Calculated properties

When InSbS (Cm) is calculated with SevenNet-l3i5+D3(BJ) (machine-learned potential) (remark: without LO-TO splitting), the highest phonon wavenumber at q = 0 (without LO–TO splitting) is 277 1/cm. We ran DFT-PBEsol on Hf₆AgSb₂ (P6̄2m) (remark: without LO-TO splitting) and found that its highest phonon wavenumber at q = 0 (without LO–TO splitting) is 199 1/cm. When Mg₃La₃Pt₂Pd (P6̄2m) is calculated with DFT-PBEsol (remark: without LO-TO splitting), the highest phonon wavenumber at q = 0 (without LO–TO splitting) is 271 1/cm. When WMo₃Se₄Te₄ (Cm) is calculated with PET-OMat-S+D3(BJ) (machine-learned potential) (remark: without LO-TO splitting), the highest phonon wavenumber at q = 0 (without LO–TO splitting) is 317 1/cm.